Within r2SCAN, Mn4Ga5Al4Si2 [P-1] is found to have a ρ of 5.76 g/cm3, a ΔE vs. competing phases of 108 meV/atom, a cohesive energy Ec of 3.51 eV atom⁻¹ and a DOS(EF) of 0.33 per eV per atom. Cd₄TlBiAs₄ [P2/m] was studied in r2SCAN, where its ρ equals 7.53 g/cm3, its ΔE vs. competing phases equals 41 meV/atom, its cohesive energy Ec equals 2.12 eV atom⁻¹ and its DOS(EF) equals 0.04 per eV per atom. Within r2SCAN+rVV10, FeScGeSe₅ [P1̄] is found to have a ρ of 4.88 g/cm3, a ΔE vs. competing phases of 59 meV/atom, a cohesive energy Ec of 4.13 eV atom⁻¹ and a DOS(EF) of 0.17 per eV per atom. YScZrO₅ [P2₁/c] was studied in r2SCAN, where its ρ equals 5.05 g/cm3 and its cohesive energy Ec equals 7.32 eV atom⁻¹. U₂TiC₂ [C2/m] was studied in r2SCAN, where its ρ equals 13.38 g/cm3, its ΔE vs. competing phases equals 71 meV/atom and its DOS(EF) equals 0.86 per eV per atom. Ba2ScCrN4 [Cmcm] was studied in r2SCAN, where its ρ equals 5.11 g/cm3, its ΔE vs. competing phases equals 218 meV/atom, its cohesive energy Ec equals 4.95 eV atom⁻¹ and its DOS(EF) equals 0.20 per eV per atom. Within r2SCAN, TiWC₂ [P6₃/mmc] is found to have a ρ of 10.22 g/cm3, a ΔE vs. competing phases of 133 meV/atom, a cohesive energy Ec of 7.45 eV atom⁻¹ and a DOS(EF) of 0.22 per eV per atom. Co3GaGe3 [F222] was studied in r2SCAN, where its ρ equals 8.04 g/cm3, its ΔE vs. competing phases equals 84 meV/atom, its cohesive energy Ec equals 4.13 eV atom⁻¹ and its DOS(EF) equals 0.07 per eV per atom. Within r2SCAN, PtO [Pmmm] is found to have a ρ of 13.35 g/cm3, a cohesive energy Ec of 4.67 eV atom⁻¹ and a DOS(EF) of 0.421 per eV per atom. In the lab, PtO (P42/mmc) shows a density of 14.1 g/cm³. LaMnHfO₅ [Pbam] was studied in r2SCAN+U, where its ρ equals 7.01 g/cm3 and its ΔE vs. competing phases equals 71 meV/atom. Within r2SCAN+rVV10, InThMo₂N₅ [P2₁/m] is found to have a ρ of 7.43 g/cm3, a ΔE vs. competing phases of 103 meV/atom, a cohesive energy Ec of 5.82 eV atom⁻¹ and a DOS(EF) of 0.20 per eV per atom. Within r2SCAN, SrCa₂BiN₃ [C2/m] is found to have a ρ of 4.69 g/cm3, a ΔE vs. competing phases of 37 meV/atom, a cohesive energy Ec of 4.06 eV atom⁻¹ and a DOS(EF) of 0.22 per eV per atom. La₃MoO₆ [P1] was studied in r2SCAN, where its ρ equals 6.02 g/cm3, its ΔE vs. competing phases equals 45 meV/atom and its cohesive energy Ec equals 6.70 eV atom⁻¹. Tl₂Cd₃Te₄ [Ibam] was studied in r2SCAN+rVV10, where its ρ equals 6.93 g/cm3, its ΔE vs. competing phases equals 60 meV/atom and its cohesive energy Ec equals 2.48 eV atom⁻¹. RuO(NO₃)₂ [P2₁/c] was studied in r2SCAN+rVV10, where its ρ equals 3.27 g/cm3, its ΔE vs. competing phases equals -7 meV/atom and its cohesive energy Ec equals 4.15 eV atom⁻¹. Cu₂PtMoO₆ [C2] (without spin polarization) was studied in r2SCAN, where its ρ equals 6.18 g/cm3 and its cohesive energy Ec equals 4.76 eV atom⁻¹.